Within LAK ΔSCF on r2SCAN geometries, a Ta atom (bonded to 5 C at 2.15 to 2.29 Å; 2.4 Å from the defect's centre; 4.4 Å into the electrode from the electrode's outer plane) at a C vacancy (4.4 Å into the electrode from the electrode's outer plane) in a stack of TaC(001)/m-HfO2(001)/TaC(001) stack (remark: atoms' shifts narrowly missed their lab check; one small model of the interface; the stack has a lower, rebuilt form) is found to have a defect-induced shift in the Ta 4f binding energy of the same atom of -0.23 eV.

Within RPBE//r2SCAN+rVV10, the reaction HF(g) → HF(surface, split or whole) on α-quartz SiO2(0001) with 9.7 F per nm², after adsorption of 2.8 HF per nm² (simulation cell with a 1.44 nm² cross-section parallel to the surface) (remark: not checked against measurements; a rebuilt layer, which a real surface needn't reach) is found to have a mean ΔE_rxn from zero up to this coverage of -0.32 eV and a ΔEr averaged over the coverage interval starting at 1.4 nm⁻² and ending at this coverage of -0.35 eV.

Within DFT (r2SCAN), the polar Pca2₁ phase of HfO2 with 6.25 cat.% Ba and compensating vacancies on 3.12% of O sites (biaxially strained (+2%) (111) film, single Hf30Ba2O62 SQS, coherent polarization reversal, O-crossing path through Pbcm (cation planes traversed)) (remark: the same calculation in r2SCAN+rVV10 missed its lab check; real films switch at far lower fields) is found to have an intrinsic switching field from the maximum slope of the energy path, forward of 16.3 MV/cm and an intrinsic coercive field for backward switching, from the steepest slope of the energy path of 16.8 MV/cm.

the surface step SiH3CH3(ads) → CH3(ads) + SiH3(ads) on Co/Si-terminated CoSi(100) with a preadsorbed Cl coverage of 8.5 nm⁻² (1.17 nm² of surface per periodic cell) was studied in rev-vdW-DF2 (remark: the saddle has no imaginary mode on a rigid slab; the layer rearranges into a higher form than its reference, and a lower one may exist), where its carbon-silicon distance in the activated complex (bond being broken) equals 2.35 angstrom, its net adsorbate charge at the transition state from Bader analysis equals 0.07 e and its E_ZPE(TS) − E_ZPE(IS) equals 0.00 eV.

One impact of a neutral 50 eV Ar atom on initially bare Si(100), with buckled dimers (p(2×2)), after adding 10.2 Cl per nm² (incident along the normal, aimed at a point 0.1 Å from the highest atom, which is Cl, on a line that passes 0.10 Å from Cl 1.0 Å above the top and 1.68 Å from Si at the top, slab at 0 K) was studied in r2SCAN molecular dynamics (remark: not checked against measurements; one trajectory, not a mean), where its energy along the normal that the reflected Ar lacks to escape equals 0.03 eV, its lateral kinetic energy of the reflected Ar (as it comes clear) equals 0.13 eV, its kinetic energy of the SiCl2 ejected from the front equals 0.57 eV, its exit angle of the SiCl2 ejected from the front (from the normal) equals 22 degrees and its rotational and vibrational kinetic energy of the SiCl2 ejected from the front (as it comes clear) equals 0.74 eV.

The ligand transfer O* + CH3COCl → O-CO(CH3)* + Cl*, which hands Cl to a top Mg atom (originally bonded to 5 O) on clean (100) surface of MgO (simulation cell with a 1.41 nm² cross-section parallel to the surface) was studied in ωB97M-V//r2SCAN+rVV10 (remark: not checked against measurements), where its reaction barrier with respect to the adsorbed reactant equals 0.26 eV, its ETS relative to the separated reactants equals -0.29 eV, its reverse barrier equals 1.26 eV and its overall barrier (largest rise from any state to a later one) equals 0.26 eV.

F-43m GaSb containing 5.5×10²⁰ cm⁻³ of O_Sb defects (3.12% of Sb sites) (neutral dopant array, unrelaxed cell (undoped r2SCAN+rVV10 lattice), site symmetry 3m, SOC off) was studied in LAK on r2SCAN geometries (remark: not checked against measurements; another form is close in energy, and other methods may prefer it; its carriers are neither clearly free nor bound; the conduction band edge is ill-defined), where its change in energy on doping of the lowest level arising from the conduction band edge splitting equals -0.982 eV, its unfolding weight of the lowest-energy CBM sublevel equals 28 %, its shift with doping of the next-to-lowest level of the split conduction band minimum (CBM) equals 0.052 eV, its spectral weight of the second-lowest CBM-derived level equals 39 %, its shift ΔE of the third-lowest CBM-derived level upon doping equals 0.099 eV and its spectral weight of level 3 (third-lowest in energy) of the split conduction band edge equals 14 %.

Within DFT (PBEsol), Ni at the coincidence interface of Rh(111) with Ti(0001) (one solute atom per 1.00 nm², matched at 16:13 surface cells, rotated by 13.9°, Ti strained by 1.6% and 1.6%) (remark: the same calculation in r2SCAN missed its lab check; an idealized interface, with no sites tried inside the Ti; a lower structure may exist; the conductor would break within itself first) is found to have a change in Griffith work of interfacial separation per solute atom (Rice-Wang, negative if embrittling), solute on the rhodium fracture surface of 0.15 eV.

the aqueous cleavage of the Si-Sb bond of SiF3-SbH2 (a cluster model of antimony-doped silicon) by water (in neat water with 3 additional explicit waters, associative route) was studied in r2SCAN-D4/SMD//B3LYP-D4 (remark: this method missed its lab check), where its Gibbs free energy of the reactant complex relative to the separated reactants at 25 °C equals 26.1 kJ/mol, its ΔG_TS1 referenced to the separate reactants (Si–O bond making and H transfer, T = 25 °C) equals 55.1 kJ/mol, its free energy of intermediate 1 (adduct) at 25 °C with respect to the separated reactants equals 7.9 kJ/mol, its free energy of the second transition state (Si–Sb bond breaking) relative to the isolated reactants at 25 °C equals 45.7 kJ/mol, its free energy of intermediate 2, with the bond cleaved and a new group on the centre, relative to the isolated reactants at 25 °C equals 28.9 kJ/mol and its free energy of the third transition state (3 hydrogen transfers) relative to the isolated reactants at 25 °C equals 26.7 kJ/mol.

Within PBE0-D3(BJ)/SMD//B3LYP-D4 with 12 explicit outer waters, the ligand exchange [Ba(H2O)9]²⁺ + C6H4O2²⁻ ⇄ [Ba(C6H4O2)(H2O)6]⁰ + 3 H2O in aqueous medium (ligand, in any protonation state: catecholate) (remark: the same calculation in ωB97M-V/SMD missed its lab check; the method's mean absolute error on like measurements is 3.3 log units) is found to have a lg K for complex formation at 25 °C of 6.4.

A (335) slab of titanium(III) nitride (TiN) (Fm-3m) (stepped surface vicinal to Ti-ended (111), unreconstructed, PBEsol ground-state edge termination at mid-range μ, 3-fold coordinated N as least-coordinated atom, 1.3 more N atoms per period than bulk and terraces) was studied in r2SCAN+rVV10 on rescaled PBEsol geometries (remark: not checked against measurements; a single point with large forces left, so relaxing it would change the energy; run without spin, though a magnetic state lies lower), where its surface formation energy (chemical potentials midway between the pure elements' limits) equals 3.6 J m⁻².

Within r2SCAN+rVV10 on rescaled r2SCAN geometries, H bound to the N vacancy in Ta4N3 (I4/mmm) (lowest-energy V_N site, H neighbors: 6 Ta, incl. E_f(V_N), μ_H from H2(g), μ_N from pure N) (remark: not checked against measurements; a site further from the vacancy may bind it more) is found to have a dissolution energy neglecting zero-point vibrations of 1.93 eV and an energy of solution corrected for zero-point vibrations using r2SCAN frequencies of 1.97 eV.

An O atom (bonded to S) of intact adsorbed MeSO3H on clean (111) surface of copper (surface coverage 1.14 nm⁻²) was studied in r2SCAN ΔSCF on r2SCAN+rVV10 geometries (remark: not checked against measurements), where its core-level O 1s binding-energy shift (relative to O bonded to S in gaseous MeSO3H, 1.43 Å from its heavy neighbour, after adding the adsorbate-free surface's work function) equals -1.36 eV, its initial-state part of the O 1s shift (relative to O bonded to S in gaseous MeSO3H, 1.43 Å from its heavy neighbour, after adding the adsorbate-free surface's work function) equals 0.49 eV and its final-state (screening) part of the O 1s shift (relative to O bonded to S in gaseous MeSO3H, 1.43 Å from its heavy neighbour, after adding the adsorbate-free surface's work function) equals -1.85 eV.

Within hybrid DFT (HSE06), V_Si near the polar-face nitrided SiO2–4H-SiC interface (1.3 Å into the 4H-SiC from interface 2, the C face, (000-1), of 4H-SiC against nitrided SiO2, at a site bonded to 2 C + 2 N) (remark: one site in one model; the defect moves or rebonds away from this site) is found to have a net spin moment of the cell at charge +2 of 0.00 μB and a shortest distance between neighboring atoms across the vacancy, N-C, charge state +2 of 1.42 angstrom.

Within G0W0@ωB97X-D3(BJ)//ωB97X-D3(BJ), gaseous TiCl3(OPh) (name: trichloro(phenoxo)titanium) (remark: not checked against measurements) is found to have a vertical ionization energy from occupied level 25 (counted from the HOMO, degenerate levels as one) of 24.5 eV, a vertical ionization energy from occupied level 26 (counted from the HOMO, degenerate levels as one) of 26.7 eV and a vertical ionization energy from occupied level 27 (counted from the HOMO, degenerate levels as one) of 31.8 eV.

The boron–lithium complex (B_{Ga}–Li_{Ga}) in wurtzite gallium mononitride (P63mc) (charge -1, C1 symmetry, local vibrational mode: the 8th highest of 9, in a phonon gap) was studied in DFT (r2SCAN) (remark: its lab check passed, but had no case like this), where its Δω_harm (⁷Li → ⁶Li at the defect) equals 7.3 cm-1.

Within hybrid DFT (HSE06), a Si dangling bond (two O neighbors and one Si neighbor) near the interface between SiO2 and Si0.75Ge0.25(110) pseudomorphically strained to Si (1.4 Å into the amorphous SiO2 from interface 1, total charge 0, reaction: Si-F + H2O → Si-OH + HF) (remark: one path at one site in one model; an end point may not be fully relaxed; the path dips below its start; the reactants have a lower arrangement; not checked against measurements) is found to have an EIS − [E(neutral passivated site) + E(H2O, gas)] of 0.79 eV.

Within rev-vdW-DF2, an ordered monolayer of the thiol C11H25NS (R-SH → RS* + ½ H2, R = 11-aminoundecyl) on (110) face of bare molybdenum (remark: not checked against measurements; a small difference, which magnifies errors) is found to have a reaction energy per additional molecule as coverage goes from 3.58 to 4.09 nm⁻² (negative if favourable) of -3.1 eV and a reaction energy per additional molecule as coverage goes from 4.09 to 4.77 nm⁻² (negative if favourable) of -3.1 eV.

Within r2SCAN with HSE06 band edges, Pb on Cd's site in zinc-blende CdS (F-43m) (with the pure elements as reservoirs) (remark: not checked against measurements) is found to have an E_form (EF at midgap) of 1.09 eV and a ground-state defect charge for EF − EV = Eg/2 of 0.00 e.

A manganese-for-silicon substitution in sinoite (disilicon dinitride oxide) (charge -2, spin 5/2, about C1 symmetry, nucleus: Si with 1 O at 1.64 Å and 3 N at 1.64 to 1.75 Å, 3.21 Å from the atom with the most spin) was studied in PBEsol on HSE06 geometries (remark: the isotropic part lacks core polarization), where its ²⁹Si isotropic hyperfine coupling constant equals -4.64 MHz and its anisotropic ²⁹Si hyperfine constant b (A∥ = a + 2b) equals -0.41 MHz.

the chlorine–nitrogen-vacancy complex in the vicinity of the Si(001)–Si3N4 interface (at a depth of 0.1 Å in the Si from interface 1) was studied in hybrid DFT (HSE06) (remark: one site in one model; the defect moves or rebonds away from this site), where its net spin moment of the cell at charge 0 equals 0.00 μB, its minimum bond length at the Cl atom (Cl–Si bond), charge state 0 equals 2.097 angstrom and its intrinsic atomic orbital charge, Cl atom, q = 0 equals -0.27 e.

A free-standing wire, 1 nm across and running along [100], of nickel (Ni) (Fm-3m) (26 atoms in one repeat length) was studied in DFT (PBEsol) (remark: a lower magnetic state may have been missed), where its maximum magnetic moment per atomic site equals 0.78 μB, its min. on-site moment μ_min (negative if antiparallel to μ_max) equals 0.65 μB and its signed sum of atomic magnetic moments in the 26-atom cell equals 18.20 μB.

An O atom (bonded to 2 Ga and 2 Zn; 3.79 Å from the defect) at interstitial H (charge +1; as a hydroxyl; nearest metals Ga at 2.2 Å, Zn at 2.4 Å, Zn at 2.6 Å, Ga at 2.9 Å and In at 2.9 Å) in amorphous phase of In-Ga-Zn-O with 2:1:3 cation stoichiometry was studied in HSE06 on r2SCAN geometries (remark: such values missed their lab check; a learned potential made the glass), where its C_Q(¹⁷O) equals -1.71 MHz.

the aqueous cleavage of the Si-H bond of Si-H at a corner of a ten-atom cage cut from silicon and capped with H, as on a (111) face (a cluster model of silicon) by NH2O⁻ (3 added explicit waters, c(etchant) = 1 mol/L, along the associative path) was studied in r2SCAN-D4/SMD//B3LYP-D4 (remark: this method missed its lab check), where its activation free energy at 25 °C (largest rise from the reactants or any earlier minimum) equals 98.4 kJ/mol and its log10 of the per-bond transition state theory rate in s⁻¹ at 25 °C in 1 M etchant equals -4.4.